{"compound": "Zn3BeMg2P4", "space_group": "P-3m1", "system": "(01-11) slab", "method": "r²SCAN", "surface energy σ [J/m2]": 0.72}